Simulation summary

[HSE06 hybrid DFT] Ba3AsClBr2 (space group P4/mmm, tetragonal): a = 6.530 angstrom, c lattice constant = 6.635 angstrom, volumetric mass density = 4.004 g/cm³, mean nearest-neighbour distance = 3.265 angstrom, mean bond length at the As site for 6-fold coordination = 3.283 angstrom
[PET-OMAD-S (machine-learned potential)] MgGeSb2 (space group P3m1), (11-20) surface, 4.4 Å film: γ_surf = 0.33 J m-2
[HSE12] MnCo4Ni4 (space group I4/mmm, tetragonal), (100) face, 14.8-Å-thick slab (remark: doubtful: it includes the strain energy of another functional's geometry): γ_surf = 1.98 J m-2
[HISS] Ni2In3 (space group P-3m1, trigonal), (11-20) face, 8.7-Å-thick slab: density of states N(E) averaged over approximately EF ± 0.2 eV = 0.344 states/eV per atom
[DFT (PBEsol)] BaCa6 (space group R-3), (10-10) surface, 9.5 Å film: γ_surf = 0.51 J m-2
[r2SCAN meta-GGA] Na2MgH4Se2O10 (space group P-1, triclinic), Pb_Na, site fraction 1/4: total magnetic moment per cell = 1 μB, maximum site-projected spin moment = 0.412 μB
[TM] IrCuZnGa (space group I-4m2), (100) surface, 5.7 Å film (remark: doubtful: it includes the strain energy of another functional's geometry): γ_surf = 2.01 J m-2
[HSE06 hybrid DFT] Ca2Rh6B (space group Fm-3m, cubic), (111) face, 4.7-Å-thick slab: work function φ = 3.62 eV
[r2SCAN-L] Mg3CuAl3Ge2 (space group P-62m, hexagonal), (10-10) face, 17.4-Å-thick slab: density of states N(E) averaged over approximately EF ± 0.2 eV = 0.239 states/eV per atom
[optB86b-vdW] Ti5Sn3 (space group P63/mcm, hexagonal), Sb_Sn, site fraction 1/12: density of states N(E) averaged over approximately EF ± 0.4 eV = 0.977 states/eV per atom
[PET-OMAD-S (machine-learned potential)] Sc3Zn4Al2 (space group C2/m), (001) surface, 7.3 Å film: γ_surf = 1.33 J m-2
[r2SCAN+rVV10] Mo4Se3Te5 (space group Pm, monoclinic), V_Se⁰ (site 2 of 3), 24-atom simulation cell: average outward breathing displacement of the defect's nearest neighbours = -0.053 angstrom, largest displacement of a host atom = 0.091 angstrom
[DFT (PBEsol)] Zr4N (space group Pm-3m, cubic): density of states N(E) averaged over approximately EF ± 0.4 eV = 0.841 states/eV per atom
[optB88-vdW] ZrSnSe4 (space group Pmn21, orthorhombic), 2D form, 2-layer stack: work function φ = 6.13 eV
[r2SCAN meta-GGA] Zr3PtNi2Zn3 (space group P31m, trigonal), V_Zr⁰, 27-atom cell, μi = μi(pure element): formation enthalpy = 2.47 eV
[HSE06 hybrid DFT] CaZnGa3, film with its surfaces parallel to the (100) planes, approx. thickness 8 Å, Eu instead of the outermost Ca: computed energy band gap = 0.00 eV
[optB86b-vdW] NiAu2Zn2, film with its surfaces parallel to the (001) planes, thickness: approx. 11 Å, indexing: ordered cell, substitution: Cu for outermost Zn: work function φ = 4.99 eV
[PBEsol+DMFT] MoRuNi (space group P21/m, monoclinic), (010) face, 4.2-Å-thick slab: maximum PM-phase persistent d-shell moment = 0.138 μB, maximum equal-time d-shell moment = 1.828 μB, effective mass enhancement = 1.317
[HSE06 hybrid DFT] Cu2GeS3 (space group Imm2, orthorhombic), (100) face, 3.7-Å-thick slab (remark: doubtful: it includes the strain energy of another functional's geometry): γ_surf = 0.27 J m-2
[DFT-LDA] AuBi2Sb (space group R-3m, rhombohedral), (10-10) face, 7.4-Å-thick slab (remark: doubtful: it includes the strain energy of another functional's geometry): γ_surf = 0.58 J m-2
[r2SCAN meta-GGA] Ga4P3As (space group I-42m): a = 5.504 angstrom, c lattice constant = 11.01 angstrom
[r2SCAN meta-GGA] gamma-TiAl (space group P4/mmm, tetragonal), Ag_Ti, site fraction 1/16: a = 2.824 angstrom, c lattice constant = 4.038 angstrom, doped-site bond distance d_avg, averaged over the 12 nearest neighbours = 2.845 angstrom, atomic volume change ΔΩ/Ω0 = 0.302 %
[r2SCAN meta-GGA] TaRuCo2 (space group I4/mmm): minimum optical phonon frequency ω_min at the Γ point (imaginary modes negative) = 159.5 cm-1
[HSE06 hybrid DFT] Cs3K2AuAs2 (space group R-3m, rhombohedral), (11-20) face, 14.9-Å-thick slab: ionization potential (IP) = 2.39 eV
[r2SCAN meta-GGA] Ti4GaC2Se (space group P-6m2): atomic volume = 13.6 Å³/atom
[HISS] Nb2Sn3S6Se4 (space group Cm, monoclinic), 2D form, 1 monolayer: computed minimum vertical band gap = 0.748 eV
[PET-OMat-S (machine-learned potential)] Ni3Cu3S8 (space group R-3m, rhombohedral), Cu_Ni⁰, 28-atom cell, μi = μi(pure element): formation enthalpy = 1.00 eV
[SOGGA] TiNbRuAl5 (space group P4/mmm, tetragonal): atomic volume = 15.1 Å³/atom
[r2SCANh] In4PAsSb2 (space group Amm2, orthorhombic): computed energy band gap = 0.44 eV
[r2SCAN meta-GGA] Y3Ag2Al (space group C2/m, monoclinic): θD from elastic constants = 254.4 K
[mBEEF] MgB2C2 (space group Pnnm), (001) surface, 8.3 Å film: computed minimum vertical band gap = 1.882 eV
[r2SCAN meta-GGA] La6SiGe2Se3 (space group P-1): a = 4.394 angstrom, cell parameter along the b axis = 8.812 angstrom, c lattice constant = 9.844 angstrom